Computed values

MACE-MPA-0 (machine-learned potential) predicts that TaHfN (Pmn21) has a K0 of 207 GPa.
GGA-PBEsol predicts that Nb2H (C2/m) has a K0 of 196 GPa.
GGA-PBEsol predicts that InLiTiZr (P4mm) has a K0 of 85 GPa.
MACE-MPA-0+D3(BJ) (machine-learned potential) predicts that BiSbTe2I2 (Pm) has a K0 of 28 GPa.
GGA-PBEsol gives Sn4AgCo (P4/mmm) a K0 of 79 GPa.
PET-OMat-S (machine-learned potential) gives Sc2Y2Si2N (I4/mmm) a K0 of 93 GPa.
SevenNet-0 (machine-learned potential) predicts that Zn2Ni2WTi (P-3m1) has a K0 of 163 GPa.
PET-OMat-S (machine-learned potential) gives KSrP (F-43m) a K0 of 29 GPa.